Computed values

PBEsol run on ScBiS2 (C2/c), -2.4% uniaxial strain along [010] finished: lattice constant a = 16.88 Å, lattice constant b = 3.549 Å, lattice constant c = 6.360 Å, density = 5.592 g/cm³, mean distance to the nearest neighbour = 2.580 Å, shortest distance from Bi to its first shell of neighbours = 2.756 Å